Simulation summary

Within r²SCAN+rVV10, trigonal gallium aluminum arsenide Ga₂AlAs₃ in P3m1 is found to have a volume of 22.6 Å³/atom.
Within DFT (LDA), a freestanding sheet of antimony telluride (Sb₂Te₃) (-0.8% uniaxial strain along the shortest lattice vector) is found to have an energy relative to the unstrained cell of 0.390 meV/atom and a uniaxial stress, positive in tension of -0.513 N/m.
Within HSEsol, Cu6Hg3As4S12 in R3 (-3% uniaxial strain along [0001]) is found to have a computed band gap of 1.28 eV.
orthorhombic LiSbO₂ in Pmma (+1% (001) biaxial strain) was studied in HSE06@PBE, where its computed smallest direct gap equals 3.088 eV.